Simulation summary

Hf3ZrSSe7 [Cm] by PET-MAD-S 1.6+D3(BJ) (machine-learned potential) → energy of formation -1.60 eV/atom
Rb2IrF6 [#164], neutral F self-interstitial (F_i), calculated in a cell of 27 atoms by PBE → net spin moment of the cell 2 μB, largest spin moment on one atom 0.493 μB
B2NP [#160], Ge atom occupying a P lattice site (Ge_P), site fraction 1/7 by PBEsol → lattice constant a 2.883 Å, lattice constant c 14.62 Å, mean distance from the doped site to its 4 nearest neighbours 1.966 Å, change in volume per atom 0.733 %
cadmium germanium diarsenide (CdGeAs2) [#38] by revPBE+D3(BJ) (remark: doubtful: the average over energy may be far from the value at the Fermi level itself, and can even change the other way) → density of states within about 0.4 eV of the Fermi level 0.286 states/eV per atom
Hg2ZnS2Se [#156], (11-20) surface, 4.2-Å-thick slab by PET-OMat-S+D3(BJ) (machine-learned potential) → surface energy 0.30 J/m2
boron nitride (BN) [#187], nanosheet, 1 monolayer by vdW-DF-cx → cleavage energy 0.38 J/m2
Ba2P [#166], (10-11) surface, 7.8-Å-thick slab by MS2 → density of states within about 0.2 eV of the Fermi level 0.581 states/eV per atom
ordered InTe0.25Se0.25S0.5 [#8] by PET-MAD-S 1.6+D3(BJ) (machine-learned potential) → energy of formation -0.65 eV/atom